* single gas-phase pair of neutral P and Bi atoms, lowest electronic state found, classical scattering by the repulsive part of the potential, by centre-of-mass energy: scalar-relativistic PBE0 (remark: not checked against measurements) momentum-transfer cross section (at 100 eV) 4.51 Å², momentum-transfer cross section (at 300 eV) 2.75 Å², momentum-transfer cross section (at 1000 eV) 1.46 Å², momentum-transfer cross section (at 3000 eV) 0.735 Å²
* single gas-phase pair of neutral Al and Pd atoms, lowest electronic state found, classical scattering by the repulsive part of the potential, by centre-of-mass energy: scalar-relativistic PBE0 (remark: not checked against measurements) momentum-transfer cross section (at 100 eV) 3.59 Å², momentum-transfer cross section (at 300 eV) 2.21 Å², momentum-transfer cross section (at 1000 eV) 1.10 Å², momentum-transfer cross section (at 3000 eV) 0.528 Å²
* single gas-phase pair of neutral Ga and Te atoms, lowest electronic state found, classical scattering by the repulsive part of the potential, by centre-of-mass energy: scalar-relativistic MP2 (remark: not checked against measurements) momentum-transfer cross section (at 100 eV) 4.53 Å², momentum-transfer cross section (at 300 eV) 2.91 Å²
* single gas-phase pair of neutral Li and Y atoms, lowest electronic state found, classical scattering by the repulsive part of the potential, by centre-of-mass energy: scalar-relativistic PBE0 (remark: not checked against measurements) momentum-transfer cross section (at 100 eV) 2.09 Å², momentum-transfer cross section (at 300 eV) 1.04 Å², momentum-transfer cross section (at 1000 eV) 0.428 Å², momentum-transfer cross section (at 3000 eV) 0.156 Å²
* single gas-phase pair of neutral Co and Nb atoms, lowest electronic state found, classical scattering by the repulsive part of the potential, by centre-of-mass energy: scalar-relativistic LDA (remark: not checked against measurements) momentum-transfer cross section (at 100 eV) 3.51 Å², momentum-transfer cross section (at 300 eV) 2.32 Å², momentum-transfer cross section (at 1000 eV) 1.35 Å², momentum-transfer cross section (at 3000 eV) 0.716 Å²
* single gas-phase pair of neutral Ga and Cd atoms, lowest electronic state found, classical scattering by the repulsive part of the potential, by centre-of-mass energy: scalar-relativistic Hartree-Fock (remark: not checked against measurements) momentum-transfer cross section (at 100 eV) 4.47 Å², momentum-transfer cross section (at 300 eV) 2.88 Å², momentum-transfer cross section (at 1000 eV) 1.55 Å², momentum-transfer cross section (at 3000 eV) 0.822 Å²
* single gas-phase pair of neutral Zr and Ag atoms, lowest electronic state found, classical scattering by the repulsive part of the potential, by centre-of-mass energy: scalar-relativistic PBE0 (remark: not checked against measurements) momentum-transfer cross section (at 100 eV) 4.79 Å², momentum-transfer cross section (at 300 eV) 3.09 Å², momentum-transfer cross section (at 1000 eV) 1.79 Å², momentum-transfer cross section (at 3000 eV) 0.955 Å²
* an isolated pair of neutral Ge and Bi atoms, lowest electronic state found, classical scattering by the repulsive part of the potential, by centre-of-mass energy: scalar-relativistic r2SCAN (remark: not checked against measurements) momentum-transfer cross section (at 100 eV) 4.98 Å², momentum-transfer cross section (at 300 eV) 3.24 Å², momentum-transfer cross section (at 1000 eV) 1.86 Å², momentum-transfer cross section (at 3000 eV) 1.02 Å²
* single gas-phase pair of neutral He and N atoms, lowest electronic state found, classical scattering by the repulsive part of the potential, by centre-of-mass energy: scalar-relativistic ωB97M-V (remark: not checked against measurements) momentum-transfer cross section (at 100 eV) 0.570 Å², momentum-transfer cross section (at 300 eV) 0.255 Å², momentum-transfer cross section (at 1000 eV) 0.0759 Å², momentum-transfer cross section (at 3000 eV) 0.0184 Å²
* single gas-phase pair of neutral Te and Lu atoms, lowest electronic state found, classical scattering by the repulsive part of the potential, by centre-of-mass energy: scalar-relativistic LDA (remark: not checked against measurements) momentum-transfer cross section (at 100 eV) 5.60 Å², momentum-transfer cross section (at 300 eV) 3.59 Å², momentum-transfer cross section (at 1000 eV) 2.04 Å², momentum-transfer cross section (at 3000 eV) 1.15 Å²
* pair of neutral O atoms in vacuum, lowest electronic state found, classical scattering by the repulsive part of the potential, by centre-of-mass energy: scalar-relativistic CCSD(T) (remark: not checked against measurements; less sure, as one determinant describes the pair poorly; the basis may hold a barely bound electron too tightly) momentum-transfer cross section (at 100 eV) 1.22 Å², momentum-transfer cross section (at 300 eV) 0.696 Å², momentum-transfer cross section (at 1000 eV) 0.295 Å², momentum-transfer cross section (at 3000 eV) 0.101 Å²
* single gas-phase pair of neutral N and Os atoms, lowest electronic state found, classical scattering by the repulsive part of the potential, by centre-of-mass energy: scalar-relativistic PBE0 (remark: not checked against measurements) momentum-transfer cross section (at 100 eV) 2.60 Å², momentum-transfer cross section (at 300 eV) 1.66 Å², momentum-transfer cross section (at 1000 eV) 0.871 Å², momentum-transfer cross section (at 3000 eV) 0.417 Å²
* single gas-phase pair of neutral Na and Ru atoms, lowest electronic state found, classical scattering by the repulsive part of the potential, by centre-of-mass energy: scalar-relativistic PBE0 (remark: not checked against measurements) momentum-transfer cross section (at 100 eV) 3.39 Å², momentum-transfer cross section (at 300 eV) 1.96 Å², momentum-transfer cross section (at 1000 eV) 0.969 Å², momentum-transfer cross section (at 3000 eV) 0.459 Å²
* an isolated pair of neutral O and Se atoms, lowest electronic state found, classical scattering by the repulsive part of the potential, by centre-of-mass energy: scalar-relativistic LDA (remark: not checked against measurements) momentum-transfer cross section (at 100 eV) 2.46 Å², momentum-transfer cross section (at 300 eV) 1.49 Å², momentum-transfer cross section (at 1000 eV) 0.697 Å², momentum-transfer cross section (at 3000 eV) 0.312 Å²
* an isolated pair of neutral K and Mo atoms, lowest electronic state found, classical scattering by the repulsive part of the potential, by centre-of-mass energy: scalar-relativistic LDA (remark: not checked against measurements) momentum-transfer cross section (at 100 eV) 4.00 Å², momentum-transfer cross section (at 300 eV) 2.44 Å², momentum-transfer cross section (at 1000 eV) 1.28 Å², momentum-transfer cross section (at 3000 eV) 0.620 Å²
* single gas-phase pair of neutral S and Tl atoms, lowest electronic state found, classical scattering by the repulsive part of the potential, by centre-of-mass energy: scalar-relativistic MP2 (remark: not checked against measurements) momentum-transfer cross section (at 100 eV) 4.33 Å², momentum-transfer cross section (at 300 eV) 2.70 Å², momentum-transfer cross section (at 1000 eV) 1.47 Å²
* single gas-phase pair of neutral He and Sn atoms, lowest electronic state found, classical scattering by the repulsive part of the potential, by centre-of-mass energy: scalar-relativistic ωB97M-V (remark: not checked against measurements) momentum-transfer cross section (at 100 eV) 1.79 Å², momentum-transfer cross section (at 300 eV) 0.876 Å², momentum-transfer cross section (at 1000 eV) 0.357 Å², momentum-transfer cross section (at 3000 eV) 0.132 Å²
* single gas-phase pair of neutral Si and Rh atoms, lowest electronic state found, classical scattering by the repulsive part of the potential, by centre-of-mass energy: scalar-relativistic Hartree-Fock (remark: not checked against measurements) momentum-transfer cross section (at 100 eV) 3.63 Å², momentum-transfer cross section (at 300 eV) 2.25 Å², momentum-transfer cross section (at 1000 eV) 1.13 Å², momentum-transfer cross section (at 3000 eV) 0.546 Å²
* single gas-phase pair of neutral Mn and Fe atoms, lowest electronic state found, classical scattering by the repulsive part of the potential, by centre-of-mass energy: scalar-relativistic CCSD(T) (remark: not checked against measurements; less sure, as one determinant describes the pair poorly) momentum-transfer cross section (at 100 eV) 2.86 Å², momentum-transfer cross section (at 300 eV) 1.82 Å², momentum-transfer cross section (at 1000 eV) 1.00 Å², momentum-transfer cross section (at 3000 eV) 0.531 Å²
* single gas-phase pair of neutral Li and N atoms, lowest electronic state found, classical scattering by the repulsive part of the potential, by centre-of-mass energy: scalar-relativistic PBE0 (remark: not checked against measurements) momentum-transfer cross section (at 100 eV) 0.742 Å², momentum-transfer cross section (at 300 eV) 0.332 Å², momentum-transfer cross section (at 1000 eV) 0.112 Å², momentum-transfer cross section (at 3000 eV) 0.0307 Å²
* single gas-phase pair of neutral Cd and W atoms, lowest electronic state found, classical scattering by the repulsive part of the potential, by centre-of-mass energy: scalar-relativistic r2SCAN (remark: not checked against measurements) momentum-transfer cross section (at 100 eV) 5.38 Å², momentum-transfer cross section (at 300 eV) 3.46 Å², momentum-transfer cross section (at 1000 eV) 2.02 Å², momentum-transfer cross section (at 3000 eV) 1.14 Å²
* an isolated pair of neutral Ga and Rh atoms, lowest electronic state found, classical scattering by the repulsive part of the potential, by centre-of-mass energy: scalar-relativistic MP2 (remark: not checked against measurements; far from CCSD(T), as second order isn't enough) momentum-transfer cross section (at 100 eV) 4.22 Å², momentum-transfer cross section (at 300 eV) 2.70 Å²
* an isolated pair of neutral Pd and Bi atoms, lowest electronic state found, classical scattering by the repulsive part of the potential, by centre-of-mass energy: scalar-relativistic CCSD(T) (remark: not checked against measurements) momentum-transfer cross section (at 100 eV) 5.78 Å², momentum-transfer cross section (at 300 eV) 3.84 Å²
* an isolated pair of neutral N atoms, lowest electronic state found, classical scattering by the repulsive part of the potential, by centre-of-mass energy: scalar-relativistic r2SCAN (remark: not checked against measurements) momentum-transfer cross section (at 100 eV) 1.10 Å², momentum-transfer cross section (at 300 eV) 0.629 Å², momentum-transfer cross section (at 1000 eV) 0.235 Å², momentum-transfer cross section (at 3000 eV) 0.0775 Å²